DFT-PBE predicts that hexagonal PbCdSSe (P6<sub>3</sub>mc) (-2.25% [0001] uniaxial strain, lateral dimensions fixed) has a mean NN distance of 2.680 Å, a min. Cd–1NN distance of 2.587 Å and a maximum first-shell Cd–neighbour separation r<sub>max</sub> of 2.673 Å.
DFT-PBEsol gives trigonal Ta<sub>2</sub>CrV<sub>2</sub>N<sub>5</sub> (P3m1) (+1% [0001] uniaxial strain, lateral dimensions fixed) a mean NN distance of 2.096 Å, a min. N–1NN distance of 2.055 Å and a maximum first-shell N–neighbour separation r<sub>max</sub> of 2.198 Å.
DFT (LDA) predicts that hexagonal CsBa<sub>2</sub> (P6<sub>3</sub>/mmc) (cell parameters taken from CsK<sub>2</sub>) (remark: doubtful) has a mean NN distance of 4.506 Å and an average Ba-site bond length (6 nearest neighbors) of 4.298 Å.
DFT-PBEsol gives monoclinic ZrTiCu<sub>2</sub> (Cm) (+1% [001] uniaxial strain, lateral dimensions fixed) a mean NN distance of 2.626 Å, a min. Ti–1NN distance of 2.570 Å and a maximum first-shell Ti–neighbour separation r<sub>max</sub> of 3.190 Å.
DFT-PBE gives cubic MgS (Fm-3m) (cell parameters taken from MgSe) a mean NN distance of 2.754 Å and an average S-site bond length (6 nearest neighbors) of 2.754 Å.
DFT-PBEsol predicts that Ag1 F6 Ga1 K2 (Fm-3m, No. 225) (remark: doubtful) has a mean NN distance of 2.187 Å and an average Ga-site bond length (6 nearest neighbors) of 1.923 Å.
DFT-PBEsol predicts that InSe (Fm-3m) (on the lattice of InTe) has a mean NN distance of 3.079 Å and an average Se-site bond length (6 nearest neighbors) of 3.079 Å.
DFT-PBEsol predicts that inverse perovskite Ca<sub>3</sub>SnO (shear strain of +3.6% between the [001] and [110] directions) has a mean NN distance of 2.576 Å, a min. Sn–1NN distance of 3.332 Å and a maximum first-shell Sn–neighbour separation r<sub>max</sub> of 3.418 Å.
DFT-PBEsol gives PbGe3 (P-4m2) (on the lattice of SnGe3) a mean NN distance of 2.514 Å and an average Pb-site bond length (4 nearest neighbors) of 2.647 Å.
DFT-PBE predicts that Co3NiSi8 (Cmmm) (+2% uniaxial strain along [100], other dimensions held) has a mean NN distance of 2.329 Å, a min. Co–1NN distance of 2.325 Å and a maximum first-shell Co–neighbour separation r<sub>max</sub> of 2.351 Å.
PBE+D3(BJ) gives TiSnS4 (P2/m) (on the lattice of ZrSnS4) a mean NN distance of 2.495 Å and an average Ti-site bond length (6 nearest neighbors) of 2.478 Å.
DFT-PBEsol gives tetragonal Co<sub>2</sub>Pd<sub>3</sub>Si<sub>10</sub> (I4/mmm) ((001)-plane biaxial strain: +1.6%, cell clamped out of plane) a mean NN distance of 2.403 Å, a min. Co–1NN distance of 2.313 Å and a maximum first-shell Co–neighbour separation r<sub>max</sub> of 2.364 Å.
DFT-PBEsol predicts that tetragonal HfGeSi<sub>2</sub>O<sub>8</sub> (I-4m2) (cell parameters taken from HfZrSi<sub>2</sub>O<sub>8</sub>) has a mean NN distance of 1.730 Å and an average Ge-site bond length (8 nearest neighbors) of 2.158 Å.
DFT-PBEsol predicts that hexagonal Hf<sub>2</sub>Zr<sub>3</sub>Pb (P-6m2) (cell parameters taken from Hf<sub>2</sub>Zr<sub>3</sub>Ga) has a mean NN distance of 3.046 Å and an average Pb-site bond length (12 nearest neighbors) of 3.127 Å.
DFT-PBEsol predicts that Ag2AuSn (Fm-3m) (on the lattice of Ag2NiSn) has a mean NN distance of 2.770 Å and an average Au-site bond length (8 nearest neighbors) of 2.770 Å.
DFT-PBEsol gives a sheet of MgO a mean NN distance of 2.037 Å, a separation of the outermost nuclei along the surface normal of 2.211 Å, an a-axis length of 2.880 Å and an average Mg-site bond length (3 nearest neighbors) of 2.037 Å.